B3LYP-D4/C-PCM run on the transition state in the aqueous oxidation of the Si-Ge bond of SiH3-GeH3 (a cluster model of SiGe) by peracetic acid with HF, 3 further explicit waters, etchant at 1 mol/L, its parts already together, one-step oxidation; at this point: Si-O forms, Ge-O forms, Si-Ge breaks, O-O breaks and 2 H transfers finished: Si-Ge bond distance (bond to the leaving group) = 2.491 Å, modulus of the imaginary frequency ωi = 548 cm⁻¹, length of the forming Si–O bond = 1.859 Å, angle between the forming bond and the leaving-group bond = 75 degrees
B3LYP-D4/C-PCM run on TS1 for Si-Ge hydrolysis of Si(OH)₂F-GeH₃ (SiGe cluster model) in water, 3 further explicit waters, in pure water, associative path; at this point: Si-O forms and 2 H transfers finished: Si-Ge bond distance (bond to the leaving group) = 2.409 Å, modulus of the imaginary frequency ωi = 495 cm⁻¹, length of the forming Si–O bond = 1.811 Å, angle between the forming bond and the leaving-group bond = 94 degrees